Calculated properties

Calculations on C$_{3}$S$_{3}$Ta$_{4}$V$_{2}$ [C2/c] with DFT-r2SCAN yield a nearest-neighbour V–C distance of 2.12 Å, a nearest-neighbour Ta–C distance of 2.15 Å and a nearest-neighbour V–S distance of 2.54 Å.
Calculations on Dy7Ir2Te2 [Imm2] with DFT-r2SCAN yield a nearest-neighbour Dy–Ir distance of 2.84 Å and a nearest-neighbour Dy–Te distance of 3.12 Å.
With DFT-r2SCAN, we obtain for AgAu$_{3}$Ca$_{6}$ [P2$_{1}$/m] a nearest-neighbour Ca–Au distance of 2.94 Å and a nearest-neighbour Ag–Au distance of 3.02 Å.
Calculations on ordered Na$_{0.625}$Li$_{0.375}$Cl [R$\bar{3}$m] with DFT-r2SCAN yield a nearest-neighbour Li–Cl distance of 2.64 Å and a nearest-neighbour Na–Cl distance of 2.72 Å.